First-principles data

When an O atom (bonded to 1 In, 1 Ga and 2 Zn; 3.05 Å from the defect) at interstitial H (charge -1; as a hydroxyl; nearest metals Zn at 2.3 Å, In at 2.5 Å, Zn at 2.6 Å, In at 2.8 Å and In at 2.8 Å) in amorphous In-Ga-Zn-O (In:Ga:Zn = 2:1:3) is calculated with HSE06 on r²SCAN geometries (remark: such values missed their lab check; a learned potential made the glass; it may ionize in a larger cell; metals trap two of the electrons, and in HSE06 such forms are almost never as stable as charge +1), the quadrupole coupling C_Q of ¹⁷O is -2.54 MHz.
When an O atom (bonded to 2 Ga and 1 Zn; 2.48 Å from the defect) at an O vacancy with one H 4.3 Å away (charge +1; as H on metal; the missing O was bonded to 3 Ga and 1 Zn; the metals nearest to the vacant site are Ga at 2.1 Å, Zn at 2.2 Å, Ga at 2.4 Å, Ga at 2.5 Å and Ga at 3.1 Å) in amorphous InGaZnO4 of low density (5.53 g/cm³) is calculated with LAK on r²SCAN geometries (remark: such values missed their lab check; a learned potential made the glass; the structure isn't a minimum in HSE06), the quadrupole coupling C_Q of ¹⁷O is 5.01 MHz.